{"formula": "GaAlNP", "sg": "P3m1", "xc": "PET-MAD-S 1.6 (machine-learned potential)", "min. optical phonon freq. at Γ (imag. as negative) [cm-1]": 122.5}
{"formula": "TaNbN2", "sg": "P-6m2", "xc": "SevenNet-0 (machine-learned potential)", "min. optical phonon freq. at Γ (imag. as negative) [cm-1]": 131.7}
{"formula": "In3Ga2As4Sb", "sg": "Imm2", "xc": "DFT-PBE", "min. optical phonon freq. at Γ (imag. as negative) [cm-1]": 39.49}
{"formula": "CoNiB2", "sg": "Amm2", "xc": "PET-OMat-S (machine-learned potential)", "min. optical phonon freq. at Γ (imag. as negative) [cm-1]": 226.6}
{"formula": "ScNbB2", "sg": "Pmn21", "xc": "DFT-PBE", "min. optical phonon freq. at Γ (imag. as negative) [cm-1]": 168.1}
{"formula": "PtPdSi", "sg": "F-43m", "xc": "DFT-PBE", "min. optical phonon freq. at Γ (imag. as negative) [cm-1]": 171.9}
{"formula": "InGa2P2As", "sg": "Imm2", "xc": "DFT-PBE", "min. optical phonon freq. at Γ (imag. as negative) [cm-1]": 65.76}
{"formula": "FeCo2NiB2", "sg": "Fmm2", "xc": "PET-OMat-S (machine-learned potential)", "min. optical phonon freq. at Γ (imag. as negative) [cm-1]": 133.6}
{"formula": "Sr2AgAuBi2", "sg": "P-6m2", "xc": "PET-OMAD-S (machine-learned potential)", "min. optical phonon freq. at Γ (imag. as negative) [cm-1]": -25.31}
{"formula": "CdAl2", "sg": "Immm", "xc": "DFT-PBEsol", "min. optical phonon freq. at Γ (imag. as negative) [cm-1]": 88.30}
{"formula": "TaNbAl6", "sg": "C2/m", "xc": "DFT-PBE", "min. optical phonon freq. at Γ (imag. as negative) [cm-1]": 141.8}
{"formula": "VW3Ge2Si6", "sg": "C2/m", "xc": "PET-OMAD-S (machine-learned potential)", "min. optical phonon freq. at Γ (imag. as negative) [cm-1]": 103.5}
{"formula": "Al4P3As", "sg": "R3m", "xc": "MACE-MPA-0 (machine-learned potential)", "min. optical phonon freq. at Γ (imag. as negative) [cm-1]": 73.47}
{"formula": "IrAuIn4", "sg": "R-3m", "xc": "PET-MAD-S 1.6 (machine-learned potential)", "min. optical phonon freq. at Γ (imag. as negative) [cm-1]": 43.34}
{"formula": "LiTlGe", "sg": "P6_3mc", "xc": "MACE-MPA-0 (machine-learned potential)", "min. optical phonon freq. at Γ (imag. as negative) [cm-1]": 26.43}
{"formula": "Ru2GeSi", "sg": "P2_1", "xc": "PET-MAD-S 1.6 (machine-learned potential)", "min. optical phonon freq. at Γ (imag. as negative) [cm-1]": 114.4}
{"formula": "NaAuPb", "sg": "Fmmm", "xc": "PET-OMAD-S (machine-learned potential)", "min. optical phonon freq. at Γ (imag. as negative) [cm-1]": 35.00}
{"formula": "Na3Pb2", "sg": "C2/m", "xc": "DFT-PBE", "min. optical phonon freq. at Γ (imag. as negative) [cm-1]": 30.91}
{"formula": "In2Al3As4Sb", "sg": "R3m", "xc": "PET-MAD-S 1.6 (machine-learned potential)", "min. optical phonon freq. at Γ (imag. as negative) [cm-1]": 34.33}
{"formula": "Sc2VN3", "sg": "P-3m1", "xc": "PET-MAD-S 1.6 (machine-learned potential)", "min. optical phonon freq. at Γ (imag. as negative) [cm-1]": 182.2}
{"formula": "PdNiSi2", "sg": "Pmn2_1", "xc": "DFT-PBEsol", "min. optical phonon freq. at Γ (imag. as negative) [cm-1]": 109.7}
{"formula": "NiCr2Te4", "sg": "C2/m", "xc": "MACE-MPA-0 (machine-learned potential)", "min. optical phonon freq. at Γ (imag. as negative) [cm-1]": 63.42}
{"formula": "Mg2Cl3Br", "sg": "P-6m2", "xc": "PET-OMAD-S (machine-learned potential)", "min. optical phonon freq. at Γ (imag. as negative) [cm-1]": 47.26}
{"formula": "SnGeBi4Te8", "sg": "Cm", "xc": "SevenNet-l3i5+D3(BJ) (machine-learned potential)", "min. optical phonon freq. at Γ (imag. as negative) [cm-1]": 29.96}
{"formula": "Co2Cu", "sg": "C2/m", "xc": "MEAM (force field)", "min. optical phonon freq. at Γ (imag. as negative) [cm-1]": 129.8}
{"formula": "CoAg2Cu", "sg": "C2/m", "xc": "SevenNet-0 (machine-learned potential)", "min. optical phonon freq. at Γ (imag. as negative) [cm-1]": 79.04}
{"formula": "Hg2AsI", "sg": "R3m", "xc": "PET-OMAD-S (machine-learned potential)", "min. optical phonon freq. at Γ (imag. as negative) [cm-1]": 21.25}
{"formula": "Ga13C2", "sg": "R-3m", "xc": "PET-MAD-S 1.6 (machine-learned potential)", "min. optical phonon freq. at Γ (imag. as negative) [cm-1]": 72.99}
{"formula": "GdScSi2", "sg": "Amm2", "xc": "PET-OMat-S (machine-learned potential)", "min. optical phonon freq. at Γ (imag. as negative) [cm-1]": 145.9}
{"formula": "CoCdAs", "sg": "P4/nmm", "xc": "DFT-PBEsol", "min. optical phonon freq. at Γ (imag. as negative) [cm-1]": 76.89}
{"formula": "TiNiS2", "sg": "Imm2", "xc": "MACE-MPA-0 (machine-learned potential)", "min. optical phonon freq. at Γ (imag. as negative) [cm-1]": 76.49}
{"formula": "Hf2RuNi", "sg": "P4/mmm", "xc": "DFT-PBE", "min. optical phonon freq. at Γ (imag. as negative) [cm-1]": 82.22}